| formula | symmetry | functional | electron band mass [m_e] |
|---|---|---|---|
| C4H10N2O2 | Pnma | r2SCAN+rVV10 | 2.60 |
| SnRa2 | No. 225 | r2SCAN | 0.21 |
| AgSn2(PO4)3 | R-3c | r2SCAN | 0.42 |
| Ga2Sr3N4 | No. 52 | r2SCAN | 0.29 |
| Rb2LaScS4 | P2/m | r2SCAN+rVV10 | 0.77 |
| TiSc2Na2Se6 | No. 12 | r2SCAN | 1.40 |
| Ba2ZnSb2 | Cmc21 | r2SCAN+rVV10 | 0.34 |
| BiNaRb2Br6 | No. 14 | r2SCAN+rVV10 | 0.84 |
| Mg3PbLi2O6 | No. 12 | r2SCAN | 0.43 |
| Tb2NdLi3Se6 | No. 12 | r2SCAN | 0.45 |
| C14H12O2S2 | No. 2 | r2SCAN+rVV10 | 4.60 |
| FrAgN2O6 | No. 12 | r2SCAN | 3.90 |
| CuLi2NaS2 | No. 72 | r2SCAN | 0.46 |
| TbFrO2 | No. 194 | r2SCAN | 0.42 |
| C9H11Cl3N2O3 | No. 2 | r2SCAN+rVV10 | 11.00 |
| InTaTe2O8 | No. 29 | r2SCAN | 0.89 |
| Ge7Si9 | No. 1 | r2SCAN | 0.35 |
| Li4CoO4 | P-1 | r2SCAN+U | 41.00 |
| RbBSe3 | No. 14 | r2SCAN+rVV10 | 1.70 |
| Na2DyHoTe4 | P2/m | r2SCAN+rVV10 | 0.45 |
| CdBiO2F | No. 11 | r2SCAN+rVV10 | 0.92 |
| InSiP3 | No. 62 | r2SCAN | 0.43 |
| C9H12Cl2NO4P | No. 2 | r2SCAN+rVV10 | 5.40 |
| Cu3Se2O6I2 | No. 12 | r2SCAN+rVV10 | 1.30 |